DFT results

Within BEEF-vdW, RuNi$_{2}$Ga$_{3}$ [P4/mmm, No. 123] (remark: doubtful: it includes the strain energy of another functional's geometry) is found to have an energy of formation of -0.34 eV/atom.

Within BEEF-vdW, a Cu-for-Ni substitution in Mo$_{4}$Ni$_{3}$ [P6/mmm, No. 191] (16.7% Cu doping) is found to have a density of states within about 0.4 eV of the Fermi level of 1.163 states/eV per atom.

In$_{2}$HfSiO$_{7}$ [Cm, No. 8] was studied in HSE06+BSE, where its refractive index at 589 nm with excitons equals 1.972.

Within GGA-PBEsol, CaZnSO [Pmm2] is found to have an energy of formation of -1.57 eV/atom.